Within r2SCAN meta-GGA, Ag substituting for Ti at the (011) twin boundary in C54 TiSi2 (one solute atom per 1.13 nm², with a the shortest axis and c the longest) (remark: not checked against measurements; the fracture surfaces are metastable) is found to have a Rice-Wang change in the work of separation per solute atom (negative if embrittling) (solute at its most stable site on either fracture surface) of -1.88 eV, a change in the work of separation per area (solute at its most stable site on either fracture surface) of -0.27 J/m² and a free-surface segregation energy from a substitutional site in bulk TiSi2 (negative if bound) (solute at its most stable site on either fracture surface) of -2.41 eV. Within GGA-PBEsol, W at the Σ5 (310)[001] symmetric tilt grain boundary in fcc Cu (one solute atom per 0.81 nm²) (remark: only its sign in r2SCAN was checked against measurements) is found to have a Rice-Wang change in the work of separation per solute atom (negative if embrittling) (solute at its most stable site on either fracture surface) of 0.33 eV. Within r2SCAN meta-GGA, hcp Ru (21-31) twin boundary, W segregant (solute coverage of one atom per 0.93 nm²) (remark: only its sign was checked against measurements; the host has moments that may be an artifact) is found to have a Rice-Wang change in the work of separation per solute atom (negative if embrittling) (solute at its most stable site on either fracture surface) of -0.10 eV and a change in the work of separation per area (solute at its most stable site on either fracture surface) of -0.02 J/m². Ti at the Ir(111)/Ti-terminated TiN(111) coincidence interface (one solute atom per 1.02 nm², with TiN strained 0.8% and 0.8% to fit a 16:13 surface-cell match at 13.9° rotation) was studied in r2SCAN meta-GGA (remark: this method missed its lab check; an idealized interface, with no sites tried inside the TiN; the conductor would break within itself first), where its Rice-Wang change in the work of separation per solute atom (negative if embrittling) (solute on the Ir fracture surface) equals -0.49 eV and its change in the work of separation per area (solute on the Ir fracture surface) equals -0.08 J/m².